Simulation summary

With DFT-PBEsol, we obtain for orthorhombic NiFeB2 (#26) a Ni–neighbour distance averaged over the 7 closest atoms of 2.112 Å.